DFT results

[ωB97M-V with measured sublimation enthalpies and rev-vdW-DF2's formation energy of the solid] reaction Co(acac)2(g) + Al(C2H5)3(g) → CoAl(s) + 6 C2H4(g) + 4 CO(g) + 5/2 H2(g), acac: acetylacetonate (remark: this method missed its lab check): ΔH(298 K) of reaction = 6.39 eV
[LDA] polar orthorhombic (Pca21) Hf0.5Zr0.5O2 with Nd on 12.5% of the cation sites and compensating vacancies on 3.12% of the O sites, stress-free, one quasi-random Hf14Zr14Nd4O62 cell, single domain, axis 1 the long one and 3 along the polarization as counted from fluorite (remark: not checked against measurements): elastic constant C44 = 71 GPa, elastic constant C55 = 67 GPa, elastic constant C66 = 97 GPa